Computed values

[rev-vdW-DF2] decomposition Mo((CH₃)₃CN)2(N(CH₃)₂)2(a) → Mo((CH₃)₃CN)(N(CH₃)₂)2(a) + (CH₃)₃CN(a) on pre-covered Mo(110), 5.7 CH₃ nm⁻², lateral cell area: 1.75 nm² (remark: getting through the layer probably has a higher barrier): Mo-N distance in the transition state (breaking bond) = 3.43 Å, magnitude of the transition state's imaginary frequency (rigid slab) = 97 cm-1, net Bader charge on the adsorbate in the transition state = -1.38 e, zero-point correction to the forward barrier = 0.11 eV